intermetallic HfTaAl4 (space group F-43m) | PBEsol (remark: doubtful: the result may have an error that comes from the set-up or the analysis) | 589 nm refractive index: 4.235 | optical constant k at λ = 589 nm: 3.253
intermetallic Sr2Pd4AuGa3 (space group P-4m2) | HSEsol | density of electronic states g(E) within roughly 0.4 eV on either side of the Fermi level: 0.380 states/eV per atom
HfCoNiSi3 (space group R3m) | AM05 | density of electronic states g(E) within roughly 0.4 eV on either side of the Fermi level: 0.392 states/eV per atom
Sc3Bi2Se (scandium bismuth selenide) (space group C2/m), neutral missing Bi atom (VBi) (site 2 of 3), 36-atom cell, chemical potentials of the pure elements | PBEsol | formation energy: 2.5 eV
CsHgFCl2 (space group P21/m) | MS-B86bl | calculated direct gap Eg,dir: 2.969 eV
CaScHf2N4 (space group Imma), (110) surface, 11.4 Å film | r2SCAN | density of electronic states g(E) within roughly 0.2 eV on either side of the Fermi level: 0.118 states/eV per atom
V3B2 (vanadium boride) (space group P4/mbm), (100) facet, 8.5 Å thick film | r2SCAN | E_surf: 4.2 J/m^2
intermetallic Au3Cu (space group Pm-3m), Au-site Ta (TaAu), 1-in-24 replacement | r2SCAN | density of electronic states g(E) within roughly 0.4 eV on either side of the Fermi level: 0.369 states/eV per atom
RbNbAsO5Cl (space group P4/nmm) | HSE06 | calculated band-gap energy: 4.9 eV
CdHg3S4 (cadmium mercury sulfide) (space group Pmn21), Cd-site Zn (ZnCd), 1-in-4 replacement | PET-OMat-S (machine-learned potential) | ΔE_sub: -0.2 eV
Y8As3Te4Se (space group R-3m), neutral Y vacancy (next to 3 As and 3 Te), 32-atom cell | r2SCAN-L | density of electronic states g(E) within roughly 0.4 eV on either side of the Fermi level: 0.355 states/eV per atom
CsVS3 (cesium vanadium sulfide), film, in (100) orientation,, roughly 10 angstroms thick, using the ordered phase's crystallographic axes, outermost sulfur atoms replaced by oxygen | r2SCAN | highest spin moment of any atom: 1.348 Bohr magnetons
intermetallic Ca9In4 (space group I4/m) | PBEsol (remark: without LO-TO splitting) | highest-frequency Γ mode without LO–TO splitting: 182 cm⁻¹
intermetallic Pd2Ag2Al (space group I4/mmm) | EAM (force field) (remark: doubtful: it relaxed to a cell whose proportions differ from the given one's by over 8%) | bulk modulus: 126 GPa
BaNiSb (space group P213) | HSEsol | calculated band-gap energy: 0.0 eV
SrYAgSe3 (space group P21/m), (001) surface, 8.9 Å film | PBEsol | E_surf: 0.4 J/m^2
Na2AcYS4 (sodium actinium yttrium sulfide) (space group P2/m), S-site As (AsS) (next to 2 Ac, 3 Na and 1 Y), 1-in-16 replacement | r2SCAN | net spin magnetization integrated over the cell: 1 Bohr magnetons
intermetallic TiCuSn4 (space group P4/mcc) | r2SCAN+SOC | density of electronic states g(E) within roughly 0.4 eV on either side of the Fermi level: 0.600 states/eV per atom
Mg3HgSe4 (magnesium mercury selenide) (space group P-43m) | PET-OMat-S (machine-learned potential) | Voigt–Reuss–Hill shear modulus: 14.55 GPa | VRH Young's modulus: 39.27 GPa | elastic constant C11: 54.82 GPa | elastic constant C12: 37.80 GPa | elastic constant C44: 20.84 GPa | highest Γ-point phonon frequency of the simulation cell: 284.3 cm⁻¹
intermetallic Cs3RbK2Bi2 (space group P3m1), neutral missing K atom (VK) (9-fold site), supercell of 32 atoms | PBEsol | density of electronic states g(E) within roughly 0.4 eV on either side of the Fermi level: 1.055 states/eV per atom
Ti3Ni4As4 (titanium nickel arsenide) (space group I-42m), neutral missing Ti atom (VTi) (site 2 of 2), 33-atom cell, chemical potentials of the pure elements | MACE-MPA-0 (machine-learned potential) | formation energy: 1.7 eV
intermetallic Ti5Nb5Mo2 (space group C2/m) | PBEsol | density of electronic states g(E) within roughly 0.4 eV on either side of the Fermi level: 1.448 states/eV per atom | Voigt–Reuss–Hill shear modulus: 36.79 GPa | VRH Young's modulus: 102.5 GPa | νH: 0.394
Cu2PtC6N8H6 (space group P-3m1), neutral missing H atom (VH), 69-atom cell, chemical potentials of the pure elements | SevenNet-0 (machine-learned potential) (remark: doubtful: it includes the strain energy of another functional's geometry) | formation energy: 2.3 eV
intermetallic MgInAl (space group P4/nmm), (100) facet, 9.3 Å thick film | HSE12s | workfunction: 4.0 eV
SrAu2P (strontium gold phosphide) (space group I-4m2), (100) facet, 8.7 Å thick film | rVV10 | density of electronic states g(E) within roughly 0.2 eV on either side of the Fermi level: 0.370 states/eV per atom
chalcopyrite-type ZnGeP2, Zn-site Ir (IrZn), 1-in-8 replacement | TM (remark: doubtful: it includes the strain energy of another functional's geometry) | ΔE_sub: 1.1 eV
intermetallic Nb2Ir2In (space group P4/mbm), (100) facet, 3.8 Å thick film | PBEsol+DMFT | long-time d-shell moment in the paramagnet (maximum over sites): 0.191 Bohr magnetons | largest unscreened (instantaneous) d-shell local moment: 1.733 Bohr magnetons | effective mass enhancement: 1.103
Fr5HF4 (space group I4/m) | HSE06 | conduction-band effective mass: 0.61 m₀
Ti5Pd (space group P4/mmm), (110) surface, 4.1 Å film | HSE06 | density of electronic states g(E) within roughly 0.2 eV on either side of the Fermi level: 0.654 states/eV per atom
intermetallic Sr2Cu4Ga3Sn (space group P-4m2) | PET-OMAD-S (machine-learned potential) (remark: doubtful: the cell is unstable against strain in DFT) | bulk modulus: 66 GPa
marcasite-type NiSe2 (space group Pnnm), (001) facet, 3.6 Å thick film | r2SCAN | workfunction: 4.8 eV
DyAgSi (space group P-62m) | r2SCAN | magnetic moment: 1.6 Bohr magnetons per atom